Q: What does DFT-PBEsol give for Cd₂Hg₂S₃Se in Pm, monoclinic?
A: The average distance between Cd and its 4 nearest neighbours is 2.546 Å.

Task: estimate the DFT-r2SCAN result for Cd₅Hg₇S₁₀Se₂ in Pm, monoclinic.
Answer: average distance between Cd and its 4 nearest neighbours 2.566 Å and average distance between Hg and its 4 nearest neighbours 2.591 Å